DFT results

Formula  Symmetry  Case  Method  Remark  Result  experiment
Bi2O2Te  I4/mmm  +0.8% biaxial strain in the (110) plane  MACE-MPA-0 (machine-learned potential)  without LO-TO splitting  highest Γ-point phonon frequency 403 cm-1  -
ClI₂Li₃  Imm2  biaxially strained by +1.5% in the (001) plane  r²SCAN  -  mean atomic volume 28.5 Å^3/atom  -
ordered HfS₁.₅Se₀.₅  Pm  -  HSE06+D3  -  theoretical smallest valence-to-conduction band gap at the same k-point 1.735 eV  -
Ag₂GaInSe₂Te₂  C2  biaxially strained by +3% in the (001) plane  PET-OMAD-S+D3(BJ) (machine-learned potential)  -  mean atomic volume 28.3 Å^3/atom  -
AgInPdSc  F4̄3m  -  MACE-MPA-0 (machine-learned potential)  -  bulk modulus 90 GPa  -
Au₃CdSc₄  R3̄m  P = 3 GPa  r²SCAN  -  electronic density of states near the Fermi level (within about 0.2 eV) 0.708 states/eV per atom  -
Nb2MoPt  P4/mmm  -  r2SCAN-L  -  electronic density of states near the Fermi level (within about 0.2 eV) 0.957 states/eV per atom; mean magnitude of the group velocity on the Fermi surface 3.751 10⁵ m/s  -
Cu2Ga2Se2TeS  C2  -  PBE0+SOC  -  v_t (polycrystal) 2.419 km s⁻¹; Debye temperature (elastic) 284.5 K  -
BeTe₄Zn₃  P4̄m2  biaxially strained by -1.2% in the (100) plane  PBEsol  -  static dielectric constant ε_0 10.6  -
C₂CuN₃  Cmcm  +2% (010) biaxial strain, out-of-plane dimension fixed  r2SCAN+D3(BJ)  -  frequency of the lowest Γ-point optical mode (negative values denote imaginary frequencies) 13.05 cm-1  -
Al₂GaInN₄  Amm2  biaxially strained by -1.5% in the (001) plane  HSE06  -  theoretical smallest valence-to-conduction band gap at the same k-point 2.919 eV  -
AlGeSe  R3̄m  -  LDA  -  mean atomic volume 23.6 Å^3/atom  -
Co₄GaNb  F4̄3m  -  PBEsol  -  Poisson's ratio ν_H in the Hill approximation 0.331; polycrystalline longitudinal sound velocity 6.249 km s⁻¹; v_t (polycrystal) 3.142 km s⁻¹; Debye temperature (elastic) 461.3 K  -
IIn₃O₄  P4/mmm  -  MACE-MPA-0 (machine-learned potential)  without LO-TO splitting  highest Γ-point phonon frequency 570 cm-1  -
AuNb  P4/nmm  -  HSE06  -  electronic density of states near the Fermi level (within about 0.2 eV) 0.622 states/eV per atom; mean magnitude of the group velocity on the Fermi surface 5.223 10⁵ m/s; elastic stiffness c11 240.4 GPa; elastic stiffness c12 126.6 GPa; elastic stiffness c13 142.2 GPa; elastic stiffness c33 244.2 GPa  -
HfNb5Pd2  Immm  +2% biaxial strain in the (100) plane, other dimensions held  r²SCAN  without LO-TO splitting  highest Γ-point phonon frequency 206 cm-1  -
B₂BaO₇P₂  R3̄m  -  r²SCAN  -  theoretical energy band gap 4.53 eV  -
HP-Bi₂O₃  -  biaxially strained by -0.8% in the (0001) plane  r²SCAN  -  frequency of the lowest Γ-point optical mode (negative values denote imaginary frequencies) 24.06 cm-1; ⟨ε_∞⟩ 6.495; n_∞ (orientational average) 2.549; birefringence (n_e − n_o) 0.030  unstrained Bi2O3 (α, P21/c): refractive index 2.43 (at 589 nm)
TiIrGe  P-6m2  +0.75% uniaxial strain along [0001]  HSE06  -  electronic density of states near the Fermi level (within about 0.2 eV) 0.523 states/eV per atom; mean magnitude of the group velocity on the Fermi surface 5.371 10⁵ m/s; strain energy 0.744 meV per atom; axial stress under uniaxial loading (tensile positive) 2.275 GPa  -
Al2B2P3Sb  R3m  -  PBEsol  -  E_form -0.14 eV atom⁻¹  -
GeTi  P6̄m2  keeping the SnGe lattice  rev-vdW-DF2+SOC  -  electronic density of states near the Fermi level (within about 0.2 eV) 0.983 states/eV per atom; highest spin moment of any atom 0.538 μB; maximum absolute local orbital moment 0.018 μB  -
O₂SSc₂  P3̄m1  -3% [0001] uniaxial strain  r²SCAN  without LO-TO splitting  highest Γ-point phonon frequency 531 cm-1  -
Ag₃Br₄Cl₄Cu  C2/m  -  LDA  doubtful  E_form -0.59 eV atom⁻¹  -
InN₃Sc₂  Immm  P = 15 GPa  PBEsol  -  frequency of the lowest Γ-point optical mode (negative values denote imaginary frequencies) 155.4 cm-1; average lattice thermal conductivity at 300 K 23.80 W m-1 K-1; mean phonon thermal conductivity κ_ph at 300 K, excluding phonon-isotope scattering 23.83 W m-1 K-1  -